orthorhombic AlZnNi14 [Amm2, No. 38] was studied in r2SCAN meta-GGA, where its formation energy equals -0.08 eV/atom.
monoclinic Ti2ULi2Se6 [C2/m, No. 12] was studied in r2SCAN meta-GGA, where its states at the Fermi level per eV per atom of its element (U 6d) equals 0.16, its states at the Fermi level per eV per atom of its element (U 5f) equals 0.54, its states at the Fermi level per eV per atom of its element (Ti 3d) equals 1.17 and its states at the Fermi level per eV per atom of its element (Se 4p) equals 0.074.
Within r2SCAN meta-GGA, AcMg2In2 [I4/mmm] is found to have a unscreened plasma energy of free electrons of 3.72 eV, a least unscreened plasma energy over polarisations of 3.09 eV, a lowest plasmon of 11.38 eV, a plasmonic quality −ε1/ε2 at 633 nm of 0.13, a sunlight absorbed by an opaque piece of 41 % and a daylight through a 10 nm film of 25 %.
monoclinic Bi2Ir [P2_1/c, No. 14] was studied in r2SCAN+rVV10, where its nearest neighbours (Ir–Bi) equals 2.69 Å.
monoclinic MnAgCa2Cl8 [P2/m, No. 10] was studied in r2SCAN+U+rVV10, where its magnetic moment equals 0.33 μB/atom.
Within r2SCAN meta-GGA, Fe13Si3 [Amm2] is found to have a log moment slope with log volume of 0.77 and a hydrostatic bulk modulus of 170 GPa.
tetragonal SnIr2SrSb [P4/nmm, No. 129] was studied in r2SCAN meta-GGA, where its interband ε2 (3 eV) equals 7.5 and its interband ε2 (5 eV) equals 6.4.
C10H4N2S4 [P21/c] was studied in r2SCAN+rVV10, where its distance to the next valence band equals 0.00 eV.
Within r2SCAN meta-GGA, orthorhombic TaLaON2 [Pmc2_1, No. 26] is found to have a volume of 13.3 Å³/atom.
Within r2SCAN meta-GGA, ZrCoSi [Cmcm] is found to have a magnetic moment of 0.00 μB/atom.
Within HSE06 hybrid DFT, cubic WTeO6 [Fm-3m, No. 225] is found to have a calculated band gap of 3.33 eV.
tetragonal Ir2NiMgB [P4/mmm, No. 123] was studied in r2SCAN meta-GGA, where its quadrupole coupling size (Ni) equals 9.30 MHz, its highest NQR line (Ni) equals 4.65 MHz, its field gradient Vzz (B) equals 0.55 ×10²¹ V/m², its field gradient's asymmetry (B) equals 0.00, its quadrupole coupling size (B) equals 0.536 MHz and its highest NQR line (B) equals 0.268 MHz.